Task: estimate the an independent-particle absorption spectrum (r2SCAN+rVV10, shifted to HSE06's gap) result for CsAl3Te5 (space group P21/c) (remark: by direct transitions alone, 0.32 eV above the indirect gap).
Answer: E(α = 1 μm⁻¹) 3.04 eV

Q: What does Boltzmann equation in PET-MAD, on a structure that the potential relaxed and DFT didn't give for monoclinic Ca3As2O6 (space group #14) (temperature: 300)?
A: The MLIP-BTE ⟨κ_lat⟩ at 300 K is 1.26 W m⁻¹ K⁻¹, the MLIP-BTE lattice thermal conductivity κL in the best-conducting direction at 300 K is 1.43 W m⁻¹ K⁻¹, the LTC in the most thermally resistive direction at 300 K from the phonon Boltzmann equation with MLIP force constants is 1.16 W m⁻¹ K⁻¹, the anisotropy factor κ_lat(max)/κ_lat(min) at T = 300 K from the BTE with MLIP force constants is 1.23, the orientation-averaged phonon thermal conductivity at 300 K excluding phonon-isotope scattering (BTE with MLIP force constants) is 1.26 W m⁻¹ K⁻¹ and the avg. phonon linewidth/frequency (300 K, BTE, ML potential) is 3.93 %.

Task: estimate the DFT (r2SCAN) result for orthorhombic KZnAl2P3 (space group #40).
Answer: mean atomic volume 22.2 A^3/atom

Q: What does DFT (r2SCAN) give for cubic CoBe7 (space group #225)?
A: The mean atomic volume is 8.2 A^3/atom.

Q: What does DFT (r2SCAN) give for rhombohedral KYMg4S6 (space group #166) (temperature: 300)?
A: The LTC in the direction of easiest heat flow at 300 K from the phonon Boltzmann equation at the r2SCAN level is 12.06 W m⁻¹ K⁻¹, the isotope-pure κph at T = 300 K, averaged over directions (BTE, r2SCAN) is 9.35 W m⁻¹ K⁻¹, the Γ_4ph/Γ_total of heat-carrying phonons at 300 K (r2SCAN, BTE) is 10.5 %, the phonon mean free path at 50% cumulative lattice thermal conductivity at 300 K (BTE, r2SCAN) is 30.1 nm, the r2SCAN-BTE κl ∥ a at 300 K is 12.06 W m⁻¹ K⁻¹ and the lattice thermal conductivity along the b axis at 300 K (BTE, r2SCAN) is 12.06 W m⁻¹ K⁻¹.

Q: What does an optimally tuned hybrid (PBE-based) give for KNaCuAsS4 (space group I-4)?
A: The tuned percentage of short-range HF exchange is 23.9 % and the Wannier function spread (tuning orbital) is 2.83 Å².

Task: estimate the r2SCAN+rVV10 result for Dy5Se6S (space group C2/m).
Answer: incompressibility 76 GPa

Q: What does DFT (r2SCAN) give for tetragonal FeZnGa2 (space group #136)?
A: The incompressibility is 95 GPa.

Task: estimate the r2SCAN+rVV10 result for tetragonal calcium sulphate (space group #121).
Answer: modulus of elasticity in shear 36 GPa and elastic modulus (E) 92 GPa
As measured, CaSO4 (anhydrite, Cmcm) has a shear modulus of 29.1 GPa (isotropic polycrystal average) and a Young's modulus of 87 GPa.

Q: What does Boltzmann equation in r2SCAN give for orthorhombic ordered Ga0.5Al1.5O3 (space group #33)?
A: The wave-like tunneling fraction of the lattice thermal conductivity at 300 K from the Boltzmann transport equation with r2SCAN is 13.14 %, the κph anisotropy ratio (max/min, 300 K, r2SCAN-BTE) is 1.51, the minimum principal component of κph(300 K) from the BTE at the r²SCAN level is 5.18 W m⁻¹ K⁻¹, the mean relative phonon linewidth at 300 K (BTE, r2SCAN) is 1.41 %, the BTE-calculated mean phonon thermal conductivity κph at 300 K using the r²SCAN functional is 6.36 W m⁻¹ K⁻¹ and the mean phonon thermal conductivity κph at 300 K and 20 nm grain size calculated with the r2SCAN functional is 3.1 W m⁻¹ K⁻¹.

Q: What does phonons at Γ and the response to a field (r2SCAN) give for cubic Ag6Ge4Si6P12S (space group #217) (temperature: 900, bands: hse06, carriers: holes, doping: 19)?
A: The static dielectric constant used in AMSET is 16.8 and the effective polar optical phonon energy is 9 meV.

Task: estimate the DFT (r2SCAN) result for tetragonal ScPt3B (space group #129).
Answer: total magnetic moment per atom 0.00 μ_B/atom

Task: estimate the DFT (r2SCAN) result for rhombohedral MgNb4N4 (space group #166).
Answer: mean atomic volume 11.5 A^3/atom

Task: estimate the DFT (r2SCAN) result for hexagonal Hf2Zr2Al3C6 (space group #194).
Answer: mean atomic volume 12.1 A^3/atom

Task: estimate the DFT (r2SCAN) result for trigonal Ge2SbAsSe2 (space group #156).
Answer: crystallographic density Dx 5.41 g/cc, energy relative to the most stable decomposition products 70 meV per atom, cohesive energy 3.16 eV/atom and DOS(EF) 0.05 per eV per atom

Task: estimate the DFT (r2SCAN) result for hexagonal LiTaO2 (space group #194).
Answer: incompressibility 176 GPa

Q: What does r2SCAN+rVV10, from the optical spectrum give for tetragonal LiMg4Cu4Ge4 (space group #111)?
A: The plasma frequency of the Drude term is 5.11 eV.

Task: estimate the time-dependent r2SCAN result for orthorhombic WRuP (space group #62).
Answer: TDDFT principal electron energy-loss peak position 26.0 eV

Task: estimate the hybrid DFT (HSE06) result for monoclinic Cs2RbAsTe3 (space group #15).
Answer: theoretical smallest direct band-gap energy Eg,dir 1.45 eV

Task: estimate the DFT (r2SCAN) result for full-Heusler Ru2VGa.
Answer: mean atomic volume 13.3 A^3/atom

Q: What does DFT (r2SCAN) give for zinc(II) oxide (temperature: 300)?
A: The c-axis lattice thermal conductivity at 300 K from the Boltzmann transport equation with r2SCAN is 53.11 W m⁻¹ K⁻¹.
As measured, it has a thermal conductivity of 54 W/(m K) (single crystal, along c, 300 K).

Q: What does Boltzmann equation in the hybrid HSE06 give for trigonal CaAs2O6 (space group #162) (temperature: 300)?
A: The average lattice thermal conductivity at 300 K from the Boltzmann transport equation (HSE06) is 17.97 W m⁻¹ K⁻¹, the HSE06 lattice thermal conductivity along the least conductive direction at 300 K is 7.52 W m⁻¹ K⁻¹, the maximum-to-minimum directional phonon thermal conductivity ratio at 300 K from HSE06 is 3.1, the mean relative phonon linewidth at 300 K (HSE06) is 0.8 % and the fractional contribution of the wave-like channel to κph at T = 300 K (BTE, HSE06 force constants) is 1.81 %.

Q: What does r2SCAN+rVV10 give for Rb4Bi4O11F (space group I4/mmm)?
A: The ħω_p,a is 3.05 eV, the plasma frequency ωp along b is 3.05 eV, the Drude plasma frequency for E ∥ c is 2.79 eV and the largest plasma energy ħω_p along any direction is 3.05 eV.

Q: What does Boltzmann equation in r2SCAN+U give for calcite-type vanadium borate (temperature: 300, grain: 50) (remark: without scattering by spins)?
A: The orientation-averaged phonon thermal conductivity at T = 300 K from r²SCAN+U Boltzmann transport calculations is 32.15 W m⁻¹ K⁻¹, the smallest principal value of the lattice thermal conductivity tensor at 300 K from the Boltzmann transport equation with r²SCAN+U is 31.21 W m⁻¹ K⁻¹, the r2SCAN+U Boltzmann-transport phonon thermal conductivity anisotropy factor (highest/lowest direction) at T = 300 K is 1.05 and the r2SCAN+U direction-averaged lattice thermal conductivity κL for 50 nm grains at 300 K is 16.5 W m⁻¹ K⁻¹.

Task: estimate the r2SCAN+D4 result for hexagonal niobium ditelluride (space group #194).
Answer: incompressibility 27 GPa

Q: What does r2SCAN's bands fitted to HSE06's (with spin-orbit coupling) give for hexagonal magnesium telluride (space group #187)?
A: The HSE06+SOC band gap of the bands used (negative for band overlap) is -0.46 eV.

Task: estimate the r2SCAN+U result for monoclinic RbCoMnO4 (space group #11).
Answer: crystallographic density Dx 4.73 g/cc and energy relative to the most stable decomposition products -62 meV per atom

Q: What does r2SCANh give for trigonal Li5Nb5WO18 (space group #143)?
A: The theoretical band-gap energy is 4.42 eV.

Q: What does DFT (r2SCAN) give for orthorhombic triiron nitride (space group #20)?
A: The crystallographic density Dx is 7.20 g/cc, the energy relative to the most stable decomposition products is 76 meV per atom, the cohesive energy is 4.71 eV/atom and the DOS(EF) is 0.44 per eV per atom.
In the lab, Fe3N (P6322) shows a density of 7.36 g/cm³.

Q: What does DFT (r2SCAN) give for rhombohedral La7BiP3S3 (space group #146)?
A: The formation energy is -2.02 eV/atom.

Q: What does r2SCAN+U give for Rb4Cu2HgO4 (space group Pmna)?
A: The incompressibility is 27 GPa.

Q: What does r2SCAN+U give for triclinic Zr11VO24 (space group #1)?
A: The modulus of elasticity in shear is 87 GPa and the elastic modulus (E) is 229 GPa.